DFT results

compound, space group, method, net magnetization [μB/atom]
tetragonal KFeP, "P4/nmm, tetragonal", r2SCAN+rVV10, 0.00
cubic La3Au3Sb4, "I-43d, cubic", r2SCAN+rVV10, 0.00
tetragonal FeTiSbO6, "P42nm, tetragonal", r2SCAN+U, 0.00
monoclinic CaHf15Si16, "Cm, monoclinic", r²SCAN, 0.00
cubic Pd21Pb2P6, "Fm-3m, cubic", r²SCAN, 0.00
orthorhombic Sr4CuGa3, "Pmm2, orthorhombic", r²SCAN, 0.00
cubic Ce3Ni6Si2, "Im-3m, cubic", r²SCAN, 0.27
rhombohedral NaZn4As3, "R-3m, rhombohedral", r²SCAN, 0.00
tetragonal SnBi, "I-4m2, tetragonal", r2SCAN+rVV10, 0.00
rhombohedral Rb2Pt2Ge, "R-3m, rhombohedral", optB86b-vdW, 0.00
tetragonal Mg4VO5, "I4/m, tetragonal", r2SCAN+rVV10, 0.00
tetragonal BaIrZn3, "I4mm, tetragonal", r²SCAN, 0.00
cubic Li3YN2, "Ia-3, cubic", r²SCAN, 0.00
tetragonal K2MgBr4, "I4/mmm, tetragonal", r2SCAN+rVV10, 0.00
rhombohedral Zr5Sn2C3, "R-3m, rhombohedral", PBEsol, 0.00
orthorhombic ordered Hf0.5Zr0.5O2, "Cmmm, orthorhombic", HSEsol, 0.00